DFT results

The reaction [C4H9S]* + HfCp(NMe2)3 → NMe2* + [C4H9S]Hf(C5H5)(NMe2)2 (HfCp(NMe2)3 = (cyclopentadienyl)tris(dimethylamido)hafnium) at a full inhibitor layer of butanethiol (bound by BuSH → C4H9S* + ½ H2; 6.1 per nm²), less one molecule per cell, on bare tungsten(110) (1.48 nm² of surface per supercell) was studied in optB88-vdW//r²SCAN+rVV10 (remark: not checked against measurements; from a constrained structure, not a true saddle; the reference layer relaxed to a lower form), where its transition-state energy (relative to the separated reactants) equals 7.39 eV and its activation barrier (from the adsorbed state) equals 8.22 eV.
The reaction C3H9Si* → CH3* + C2H6Si* at a full inhibitor layer of chlorotrimethylsilane (bound by SiMe3Cl → SiC3H9* + Cl*; 2.0 per nm²) on bare molybdenum(110) (1.54 nm² of surface per supercell) was studied in optB88-vdW//r²SCAN+rVV10 (remark: r2SCAN+rVV10 missed its lab check on layers' densities and losses), where its activation barrier equals 0.43 eV.
MoCl5 adsorbed on aminated (001) surface of monoclinic HfO2 with bridging NH2 and OH densities of 3.8 and 3.8 nm⁻², respectively (1.06 nm² slab cell, gas phase at 10 Pa) was studied in transition-state theory on optB88-vdW//r²SCAN+rVV10 (remark: not checked against measurements; the adsorbed molecule has a nearly broken bond; the slab has a lower form), where its log10 of the equilibrium fractional coverage by the intact molecule, ignoring reactions (250 °C) equals 0.0.
Within transition-state theory on r²SCAN+rVV10, MoCl5 adsorbed on a full inhibitor layer of diethyl disulfide (bound by Et2S2 → 2 C2H5S*; 2.8 per nm²), less one molecule per cell, on bare TiN(100) (1.78 nm² cell, gas at 10 Pa) (remark: not checked against measurements; the adsorbed precursor is ionized, so this holds only at about one per cell; with estimated vibrations) is found to have a log10 of the equilibrium fractional coverage by the intact molecule, ignoring reactions (400 °C) of 0.0.
Within transition-state theory on rev-vdW-DF2//r²SCAN+rVV10, the reaction Hf(NMe2)4 → Hf(NMe2)3* + NMe2* (Hf(NMe2)4 = tetrakis(dimethylamido)hafnium) on bare ruthenium(10-10) (0.92 nm² slab cell, gas phase at 10 Pa) (remark: this method missed its lab check on sticking probabilities; crowded by its periodic images; its electronic state is in doubt; r2SCAN+rVV10's magnetism here may be an artefact; with estimated vibrations) is found to have a log10 of the rate constant of the reaction from the adsorbed state in s⁻¹ (250 °C) of 7.4.
Within r²SCAN+rVV10, H2 adsorbed on methylated amorphous SiO2 (a model of SiOCH), with 2.8 Si-CH3 and 1.4 OH per nm², carrying the product of O-H* + Mo(cht)(CO)3 → O-Mo(CO)3(cht·H)* (1.45 nm² of surface per supercell) (remark: one patch of a glass that a learned potential made; the precursor's own reaction is doubtful; the slab may have a lower form) is found to have a change in the cell's dipole moment on adsorption (positive if its positive end points outward) of -0.03 e Å, a zero-point correction to the adsorption energy of 0.06 eV and a harmonic entropy of adsorption (250 °C, 1 bar) of -74 J/(mol K).
Within optB88-vdW//r²SCAN+rVV10, the reaction O-H* + Ru(tmm)(CO)3 → O-Ru(CO)3(tmm·H)* (Ru(tmm)(CO)3 = tricarbonyl(trimethylenemethane)ruthenium) at a full inhibitor layer of pyridine (bound by pyridine → C5H4N* + H*; 2.0 per nm²) on a-MoO3 surface (4.1 OH nm⁻²) representing the native oxide of molybdenum (1.46 nm² of surface per supercell) (remark: not checked against measurements; a structure isn't fully relaxed; from a constrained structure, not a true saddle; one patch of a glass that a learned potential made) is found to have a transition-state energy (relative to the separated reactants) of -0.10 eV, an activation barrier (from the adsorbed state) of 0.94 eV and a shift of the transition-state energy by the inhibitor (inhibited less uninhibited surface, each at its best site) of -0.10 eV.
The reaction RuO(μ-O)2* + H2 → RuH(OH)(μ-O)2* on Si(100)-(2×1), with one H on each dimer atom, carrying the product of RuO4 → RuO3* + O* (with further changes of bonds, opening one of the surface's Si-Si bonds, with one of its O inserted into a bond of the surface) (1.18 nm² cell, gas at 10 Pa) was studied in transition-state theory on r²SCAN+rVV10 (remark: not checked against measurements; its electronic state is in doubt; other bonds change too; the precursor's own reaction is doubtful; the product can fall back, so it assumes a further step that takes 1 s; the reference surface relaxed to a lower form; the surface rearranged as it relaxed), where its log10 of the net rate per site in s⁻¹, ignoring competing reactions (150 °C) equals -1.6, its log10 of the net rate per site in s⁻¹, ignoring competing reactions (250 °C) equals 0.5, its log10 of the net rate per site in s⁻¹, ignoring competing reactions (350 °C) equals -0.4 and its log10 of the net rate per site in s⁻¹, ignoring competing reactions (450 °C) equals -1.7.